Formula & System & Method & Remark & A_iso(²⁹Si) [MHz] & A_dip(²⁹Si) (A∥ = A_iso + 2A_dip) [MHz] \\
\hline
Si & germanium–carbon defect pair (Ge_Si–Cᵢ), charge +1, spin 1/2, about Cs symmetry, nucleus: Si with 4 Si at 2.34 to 2.36 Å, 3.31 Å from the atom with the most spin, mean of 2 alike & DD-PBE0 on HSE06 geometries & sensitive to the k-mesh; rough, as it's sensitive to the k-mesh; the isotropic part lacks core polarization & -22.7 & -5.20 \\
4H-SiC & vacancy on the silicon sublattice (VSi), 4H polytype, charge -1, spin 3/2, on the hexagonal site of Si, about C3v symmetry, nucleus: Si with 4 C at 1.83 to 1.91 Å, 1.83 Å from the atom with the most spin, mean of 9 alike & DD-PBE0 on HSE06 geometries & the isotropic part lacks core polarization & 8.08 & -0.23 \\